Relaxed structures from a DFT study of an O vacancy near the interface of HfO2/SiO2 on Si(001)

They can include metastable forms and reference structures, such as a clean host or a free molecule. Learned potentials proposed many of the starting structures, and made any amorphous part.

A periodic cell (H8Hf66O259Si244, charge +1, net moment 1 μB), relaxed in HSE06:
577
Lattice="10.8885 10.8885 0 -10.8885 10.8885 0 1.0762 -0.3654 37.9438" pbc="T T T"
O -8.042 13.603 0.137
O 2.859 13.603 0.121
O -2.574 8.102 0.198
O -2.568 18.996 0.193
Si -1.443 9.266 0.266
Si -6.873 14.734 0.295
Si 4.026 14.735 0.286
Si 1.996 17.918 0.331
Si -1.437 20.161 0.259
Si 1.584 1.723 0.42
Si 1.985 7.048 0.38
Si -6.799 9.368 0.403
Si 4.097 9.371 0.408
Si 1.591 12.618 0.399
Si -3.694 6.967 0.503
Si -3.372 12.699 0.538
Si -3.651 17.826 0.491
Si -1.72 3.568 0.614
Si 7.493 12.683 0.578
Si -1.705 14.473 0.594
Si 0.231 8.151 1.546
Si 0.244 19.028 1.518
Si -8.068 10.927 1.604
Si 2.824 10.934 1.599
Si -5.217 13.659 1.637
Si 3.009 5.455 1.718
Si -5.268 8.19 1.737
Si 5.638 8.167 1.71
Si -2.427 10.91 1.696
Si 8.469 10.9 1.711
Si 5.663 13.668 1.66
Si 3.013 16.345 1.701
Si -2.584 5.38 1.8
Si 0.1 13.651 1.835
Si -2.561 16.262 1.818
Si 0.092 2.759 1.852
Si -1.109 6.791 2.991
Si -9.367 9.522 2.981
Si 1.524 9.535 2.987
Si -3.868 9.572 3.033
Si 7.022 9.553 3.027
Si -6.621 12.257 2.958
Si 4.261 12.258 2.966
Si -1.09 17.683 2.99
Si 1.548 4.152 3.066
Si -6.559 6.795 3.112
Si 4.34 6.795 3.108
Si -3.968 14.982 3.147
Si 1.554 15.042 3.055
Si -1.114 1.286 3.184
Si -3.972 4.105 3.155
Si -1.113 12.181 3.169
Si -2.547 2.703 4.427
Si 0.205 5.486 4.434
Si -7.984 8.186 4.372
Si -2.493 8.166 4.356
Si 2.91 8.187 4.367
Si -5.267 10.913 4.372
Si 5.623 10.904 4.365
Si -7.963 13.619 4.361
Si -2.543 13.589 4.424
Si 2.922 13.623 4.364
Si 0.215 16.373 4.432
Si -2.487 19.047 4.355
Si -5.256 5.466 4.524
Si -10.638 10.827 4.479
Si 0.248 10.838 4.476
Si -5.251 16.348 4.518
Si -6.61 9.539 5.746
Si 4.279 9.538 5.745
Si -1.164 4.087 5.761
Si 4.247 4.075 5.785
Si -3.84 6.835 5.788
Si 1.566 6.843 5.764
Si -1.158 9.496 5.777
Si -3.911 12.247 5.766
Si 6.974 12.242 5.762
Si -9.287 12.252 5.769
Si 1.598 12.258 5.771
Si -1.161 14.977 5.757
Si 4.245 14.964 5.789
Si -3.835 17.716 5.785
Si 1.567 17.729 5.77
Si -1.158 20.38 5.78
Si 0.21 2.723 7.114
Si -2.503 5.447 7.148
Si 2.907 5.468 7.118
Si -5.233 8.19 7.123
Si 0.203 8.158 7.146
Si 5.658 8.186 7.118
Si -7.942 10.902 7.145
Si -2.53 10.882 7.098
Si 2.946 10.903 7.142
Si 8.358 10.881 7.097
Si -5.255 13.615 7.124
Si 0.208 13.615 7.117
Si 5.632 13.611 7.122
Si -2.5 16.333 7.148
Si 2.907 16.356 7.123
Si 0.202 19.043 7.15
Si -1.176 1.358 8.456
Si -3.894 4.078 8.479
Si 1.557 4.111 8.471
Si -6.597 6.807 8.475
Si -1.149 6.805 8.517
Si 4.292 6.806 8.472
Si -9.322 9.525 8.482
Si -3.865 9.544 8.486
Si 1.567 9.527 8.48
Si 7.023 9.542 8.484
Si -1.177 12.248 8.458
Si -6.578 12.264 8.507
Si 4.308 12.263 8.507
Si -3.893 14.967 8.481
Si 1.556 15 8.475
Si -1.149 17.691 8.521
Si 2.95 2.782 9.819
Si -5.244 5.443 9.844
Si 5.645 5.444 9.844
Si -7.94 8.179 9.842
Si 2.95 8.179 9.839
Si 0.165 10.867 9.81
Si 11.053 10.866 9.81
Si -2.543 13.594 9.838
Si 8.345 13.594 9.835
Si 2.949 13.67 9.821
Si 0.207 5.441 9.866
Si -2.525 8.175 9.861
Si 8.363 8.174 9.862
Si -5.197 10.91 9.854
Si 5.691 10.909 9.851
Si 0.207 16.328 9.87
Si 1.559 1.377 11.053
Si 1.558 12.265 11.055
Si -1.205 4.083 11.176
Si -3.903 6.814 11.201
Si 1.583 6.819 11.198
Si 6.985 6.814 11.202
Si -6.535 9.531 11.181
Si -1.185 9.537 11.246
Si 4.353 9.531 11.18
Si 9.703 9.537 11.246
Si -1.205 14.971 11.179
Si 1.583 17.708 11.202
Si 4.313 4.104 11.252
Si -3.864 12.245 11.27
Si 7.025 12.245 11.268
Si 4.313 14.992 11.253
Si 0.172 2.653 12.412
Si -7.923 10.972 12.382
Si 2.966 10.971 12.382
Si 0.172 13.541 12.415
Si -2.551 5.463 12.553
Si 2.964 5.517 12.587
Si -5.207 8.178 12.616
Si 0.219 8.173 12.559
Si 5.681 8.179 12.616
Si -5.214 13.618 12.64
Si 5.675 13.618 12.638
Si -2.552 16.35 12.556
Si 2.964 16.405 12.589
Si 0.218 19.062 12.561
Si -2.558 10.849 12.68
Si 8.33 10.849 12.679
Si 1.529 4.042 13.685
Si -9.222 9.605 13.726
Si 1.667 9.603 13.726
Si 1.529 14.931 13.688
Si -1.159 6.816 13.909
Si -6.612 12.202 13.907
Si -1.103 12.209 13.91
Si 4.277 12.202 13.907
Si 9.786 12.211 13.907
Si -1.16 17.704 13.911
Si -6.636 6.921 14.034
Si 4.253 6.921 14.031
Si -3.876 15.01 14.007
Si 7.012 15.011 14.003
Si -3.883 9.478 14.133
Si 7.005 9.478 14.133
Si 2.621 2.521 15.046
Si 0.043 5.179 15.043
Si 2.622 13.408 15.046
Si 0.042 16.066 15.045
Si 0.564 0.188 15.144
Si 0.565 11.075 15.144
Si -2.163 2.969 15.165
Si -7.607 8.779 15.198
Si 3.281 8.778 15.198
Si -5.79 10.404 15.209
Si 5.098 10.403 15.209
Si -2.164 13.855 15.171
Si -5.03 5.768 15.296
Si 5.858 5.769 15.295
Si -2.645 7.845 15.449
Si 8.243 7.845 15.451
O 1.563 1.4 15.586
O -1.05 4.085 15.648
O 1.564 12.286 15.586
O -1.051 14.972 15.652
O -3.822 6.765 15.753
O 7.064 6.766 15.754
H 0.826 5.802 16.132
H 0.824 16.69 16.135
O 3.048 3.333 16.388
O 3.049 14.22 16.39
O -2.714 13.089 16.508
O 8.173 13.093 16.501
O 0.325 21.147 16.55
O 0.327 10.257 16.55
H -5.512 10.832 16.61
H 5.376 10.83 16.61
O 5.132 5.402 16.709
O 2.504 8.663 16.672
O 5.136 16.287 16.71
O 2.504 19.556 16.672
O -1.973 8.1 16.939
O -1.975 18.987 16.943
Si 1.3 9.373 17.516
Si 1.298 20.263 17.516
Si 2.59 3.396 17.934
Si 2.591 14.284 17.935
O -4.412 14.436 17.907
O 6.476 14.431 17.913
O -0.841 5.935 17.991
Si -3.021 13.616 18.002
Si 7.869 13.615 17.998
O -0.843 16.823 17.994
O 1.073 3.998 18.072
Si 5.318 4.651 18.112
O 1.073 14.887 18.071
Si 5.32 15.537 18.116
Si -1.088 7.524 18.18
O 0.347 8.264 18.209
Si -1.088 18.412 18.181
O 0.348 19.151 18.206
O -1.662 3.496 18.482
O -1.662 14.383 18.486
O 3.829 4.218 18.615
Si -0.382 4.512 18.631
O -8.217 12.804 18.555
O 2.667 12.805 18.558
O 3.829 15.106 18.616
Si -0.382 15.399 18.631
O -8.916 10.273 18.684
O 1.978 10.27 18.682
O -3.41 12.41 18.983
O 7.489 12.399 18.968
O -4.943 5.573 19.294
O 5.944 5.573 19.292
Si -8.819 11.664 19.504
Si 2.07 11.661 19.505
O -1.853 7.768 19.624
O -1.848 18.657 19.628
O 0.568 1.282 19.883
O 0.566 12.159 19.887
O -4.226 10.1 19.991
O 6.675 10.093 19.985
O -0.172 4.745 20.208
O -0.169 15.63 20.209
Si -3.35 11.452 20.264
Si 7.543 11.452 20.257
O -1.759 11.146 20.46
O 9.134 11.156 20.47
Si -4.507 5.204 20.808
Si -4.508 16.086 20.804
O -7.955 11.503 20.858
O 2.934 11.502 20.858
Si -0.485 1.047 21.055
O -3.065 4.556 21.107
Si -0.493 11.924 21.053
O -3.066 15.44 21.102
Si -1.68 8.002 21.219
Si -1.681 18.887 21.224
Hf -4.886 8.816 21.309
Hf 6.004 8.807 21.294
O -5.611 15.061 21.442
O 5.277 15.072 21.449
O -4.516 6.677 21.509
O 6.367 6.668 21.509
O -0.524 8.96 21.629
O 7.075 12.115 21.647
O -0.536 19.851 21.646
O 3.253 5.785 21.68
O -3.802 12.106 21.663
O 3.249 16.68 21.684
Hf -1.166 4.484 21.819
Hf -1.168 15.367 21.813
O -0.842 2.43 21.902
O -6.731 8.261 21.891
O 4.16 8.254 21.911
O -0.854 13.309 21.895
O -3.028 8.568 22.039
O 7.852 8.558 22.038
O -1.56 6.591 22.072
O -1.564 17.472 22.073
O 2.854 3.17 22.178
Si 3.888 4.391 22.196
O 1.565 7.729 22.166
O 2.851 14.066 22.183
Si 3.886 15.287 22.202
O 1.565 18.627 22.167
O 0.183 0.303 22.334
O 0.166 11.183 22.34
Si 3.023 7.21 22.386
Si 3.025 18.111 22.383
O -5.464 10.281 22.604
O 5.437 10.264 22.59
Hf -7.744 11.949 22.763
Hf 3.134 11.952 22.764
Hf 0.707 9.255 23.138
Hf 0.709 20.155 23.141
O 0.396 4.824 23.159
O 0.381 15.694 23.166
Hf -3.303 6.651 23.321
O -8.275 9.995 23.305
O 2.602 9.99 23.292
Hf -3.309 17.533 23.322
Hf 6.589 11.749 23.532
Hf -4.3 11.755 23.549
O -5.991 12.838 23.605
O 4.892 12.83 23.582
O 1.603 1.839 23.736
O 1.587 12.735 23.725
O -4.413 5.029 23.836
O -4.414 15.903 23.832
Hf -0.441 1.57 23.943
O 3.846 4.618 23.854
Hf -0.445 12.461 23.935
O 3.841 15.514 23.858
O -2.028 4.888 23.957
O -2.48 12.914 24.02
O 8.416 12.892 24.011
O -2.032 15.775 23.967
O 3.35 7.226 24.061
O -5.001 7.632 24.05
O 5.883 7.616 24.058
Hf 4.452 9.213 24.132
O 3.356 18.131 24.057
Hf 1.85 3.848 24.183
Hf -6.429 9.222 24.152
Hf 1.851 14.74 24.187
Hf -0.46 6.056 24.735
O 0.583 7.853 24.676
O 10.649 10.642 24.739
Hf -0.464 16.944 24.739
O 0.576 18.742 24.674
O -2.159 7.461 24.788
O -0.26 10.659 24.761
O -2.161 18.344 24.784
O -4.649 10.179 24.928
O 6.224 10.166 24.914
Hf 5.039 5.932 24.985
Hf -3.369 14.527 25.026
Hf 7.508 14.514 25.019
Hf 5.048 16.831 24.99
O -7.156 11.236 25.123
O 3.72 11.23 25.094
O 0.126 3.083 25.264
O 0.113 13.949 25.287
O 1.379 5.502 25.468
O 6.581 12.582 25.534
O 1.375 16.391 25.464
O -4.293 12.589 25.568
Hf -6.342 13.091 25.732
Hf 4.55 13.084 25.713
O 2.728 3.031 25.91
O 2.72 13.901 25.896
O -5.276 14.915 25.943
O 5.591 14.917 25.942
Hf 2.166 7.326 26.02
O -7.181 8.789 26.049
O 3.715 8.786 26.041
Hf 2.155 18.229 26.012
O -4.195 6.299 26.336
O 6.706 6.268 26.318
O 3.769 6.032 26.525
O 8.624 9.782 26.528
O 3.752 16.933 26.503
O -1.099 6.026 26.614
O -2.26 9.791 26.55
O -1.105 16.901 26.617
Hf -2.586 7.599 26.785
Hf 8.309 7.591 26.784
Hf -0.343 10.449 26.81
Hf 10.536 10.464 26.793
Hf 6.832 10.638 26.775
Hf -4.032 10.687 26.789
O 1.474 0.795 26.879
O -2.897 3.774 26.918
O 1.284 9.129 26.895
Hf -7.862 10.48 26.941
Hf 3.033 10.48 26.926
O 1.464 11.668 26.852
O 1.278 20.032 26.891
O -2.878 14.629 26.966
O -0.945 1.488 27.054
Hf 0.939 2.73 27.163
O -0.944 12.372 27.164
Hf 0.958 13.605 27.163
O -6.152 11.795 27.384
O 4.713 11.791 27.363
O 6.544 8.803 27.582
O -4.387 8.869 27.583
Hf -4.381 4.932 27.888
Hf -4.41 15.835 27.873
O -0.907 7.952 28.042
O 1.951 6.905 28.084
O 1.946 17.821 28.078
O -0.93 18.824 28.066
O -0.498 3.941 28.213
O 7.285 12.036 28.183
O -0.464 14.839 28.241
O 2.233 3.791 28.347
O -3.552 12.027 28.285
O 2.258 14.704 28.301
Hf 8.885 13.411 28.396
Hf -1.997 13.492 28.404
O -5.975 14.553 28.439
Hf 3.369 5.462 28.513
O -2.871 6.19 28.538
O 4.909 14.559 28.469
Hf 3.374 16.401 28.48
O -2.894 17.07 28.537
Hf -0.944 5.875 28.757
O -5.674 6.418 28.833
Hf -0.955 16.785 28.795
O 5.22 6.373 28.852
O -8.12 9.73 28.904
O 2.77 9.737 28.899
O -0.233 10.343 28.906
O 10.613 10.342 28.873
Hf 0.845 8.501 28.983
Hf 0.824 19.422 28.995
Hf -5.32 12.756 29.205
Hf 5.63 12.793 29.191
O 0.892 1.881 29.369
Hf -5.144 8.349 29.394
Hf 5.809 8.297 29.416
O 1.013 12.726 29.36
O 7.289 14.361 29.409
O -3.623 14.304 29.469
O 5.454 10.426 29.641
O -5.487 10.521 29.698
O -7.189 12.408 29.909
O 3.79 12.36 29.911
O 0.178 6.941 30.128
Hf 2.464 13.859 30.147
O 0.193 17.829 30.143
Hf 2.317 2.971 30.23
O 9.251 12.779 30.284
O 2.938 5.084 30.411
O -3.54 8.187 30.376
O 2.98 15.982 30.371
O 7.378 8.135 30.454
Hf 3.681 10.333 30.53
Hf -7.289 10.384 30.557
Hf 0.177 11.296 30.626
Hf 10.864 11.387 30.598
O -1.228 13.238 30.561
O -1.471 15.673 30.692
O -1.408 4.689 30.755
O 4.42 8.438 30.897
O -6.495 8.493 30.905
O 0.942 9.35 30.912
O 0.857 20.254 30.904
O 5.822 13.44 31.243
O -5.201 13.53 31.257
Hf 7.891 14.147 31.415
Si -0.554 14.549 31.386
Hf -3.235 14.274 31.464
O 1.029 14.631 31.476
O 1.908 0.855 31.613
O 0.991 3.738 31.624
O 1.997 11.722 31.63
Si -3.214 8.384 31.942
Si -0.374 4.524 31.97
Si 7.716 8.386 32.011
O -3.853 4.934 32.105
O -1.088 10.999 32.133
O 3.436 14.226 32.089
O -3.904 15.954 32.132
Hf 0.262 18.732 32.131
O 3.351 3.36 32.176
O -1.746 7.846 32.193
Hf 0.237 7.862 32.164
O 2.342 18.093 32.225
O 2.354 7.227 32.272
O -3.473 9.929 32.308
O 7.502 9.949 32.312
O 9.88 11.03 32.311
O -1.732 18.666 32.277
O -3.193 12.565 32.439
Hf 2.452 16.073 32.408
Hf 2.427 5.203 32.477
Si 4.811 13.514 32.525
O 0.292 5.826 32.643
O 7.771 12.595 32.621
Si -6.181 13.505 32.562
O -7.725 9.833 32.703
O 3.267 9.85 32.705
O -4.413 7.581 32.768
Si -2.544 11.152 32.831
O 6.465 7.66 32.865
Si 8.401 11.154 32.939
O -6.676 11.988 32.872
O 4.304 12.013 32.908
O -1.112 14.356 32.922
O 4.686 5.98 33.033
Hf -6.886 7.936 32.966
Hf 4.015 7.956 32.998
Si -8.196 11.352 33.007
Si 2.806 11.366 33.018
O 4.691 16.845 32.983
O -1.16 3.602 33.078
Si -4.549 5.939 33.124
Si 6.314 6.027 33.208
O 0.246 8.735 33.937
O -5.497 14.202 33.859
O 5.406 14.238 33.853
O 0.303 19.54 33.942
O 1.884 0.779 34.325
O 1.951 11.655 34.315
O 2.388 5.232 34.43
O 2.236 16.144 34.356
O -3.737 5.842 34.531
O -2.625 11.044 34.457
O 7.139 5.857 34.586
O 8.23 10.971 34.555
Si -0.898 14.328 34.589
Si -0.931 3.445 34.744
O 3.355 7.65 34.839
O 3.318 18.505 34.796
O 0.6 13.747 34.996
O 0.595 2.887 35.077
O -1.237 15.829 35.069
O -1.674 7.47 35.246
O -2.134 13.469 35.153
O 3.463 2.519 35.329
O -1.285 4.918 35.287
O 8.766 13.401 35.258
O 3.459 13.46 35.313
O -1.668 18.368 35.264
Si -0.185 8.152 35.374
Si 1.941 12.85 35.428
Si -5.804 13.681 35.398
Si 5.088 13.704 35.381
Si 2.348 17.349 35.433
Si -0.173 19.037 35.39
Si 1.925 1.952 35.457
Si -2.437 6.062 35.492
Si 2.392 6.476 35.459
Si -3.07 12.187 35.512
O -4.689 12.479 35.505
O 6.171 12.477 35.507
Si -2.382 16.933 35.463
Si 7.78 12.144 35.57
O 0.884 6.998 35.728
O 0.874 17.887 35.829
O -0.123 9.231 36.61
O -5.482 14.687 36.631
O 5.421 14.697 36.626
O -0.13 20.143 36.604
O 1.844 1.263 36.914
O 2.818 5.905 36.914
O 1.848 12.173 36.891
O 2.853 16.762 36.862
O -3.046 5.993 36.989
O -2.683 11.733 36.997
O -2.908 16.773 36.984
H -5.071 9.582 37.141
H 5.808 9.573 37.131
O 8.113 11.693 37.07
H -0.174 3.625 37.222
H -0.185 14.543 37.194
O -6.796 7.867 37.854
O 4.084 7.876 37.885
